DFT results

DFT-r2SCAN run on Cu3 O5 Sr2 (Cmmm), neutral O vacancy defect, O-rich finished: formation enthalpy = 2.59 eV
r2SCAN+D4 run on Bi3 Sb1 Se6 (P2_1/m), neutral Se vacancy defect, Se-rich finished: formation enthalpy = 1.59 eV
DFT-r2SCAN run on Ti2Co3Pt3 (Pmmm), neutral Co vacancy, Co-rich finished: formation enthalpy = 1.35 eV
DFT-r2SCAN run on Bi2 Ca1 O5 (Pbca), neutral Bi vacancy defect, Bi-rich finished: formation enthalpy = 6.28 eV
DFT-r2SCAN run on Mg1 Pt2 Sc3 (Pmc2_1), neutral Pt vacancy defect, Pt-rich finished: formation enthalpy = 3.35 eV
DFT-r2SCAN run on Al1 Ca2 Ga1 O5 (Ima2), neutral Al vacancy defect, Al-rich finished: formation enthalpy = 10.20 eV
DFT-r2SCAN run on Hf6Co7Al16 (Fm-3m), neutral Co vacancy, Co-rich finished: formation enthalpy = 1.40 eV
DFT-r2SCAN run on YSb3Te6 (P21/m), neutral Sb vacancy, Sb-rich finished: formation enthalpy = 0.64 eV
DFT-r2SCAN run on C2 O6 Sr1 Zn1 (R-3), neutral O vacancy defect, O-rich finished: formation enthalpy = 4.42 eV
DFT-r2SCAN run on Th2Pd2Sb (P4/mbm), neutral Th vacancy, Th-rich finished: formation enthalpy = 2.47 eV
r2SCAN+rVV10 run on Ge1 Pt1 S1 (Pca2_1), neutral S vacancy defect, S-rich finished: formation enthalpy = 3.55 eV
r2SCAN+rVV10 run on Ge4 Sn2 Te7 (R-3m), neutral Te vacancy defect, Te-rich finished: formation enthalpy = 0.89 eV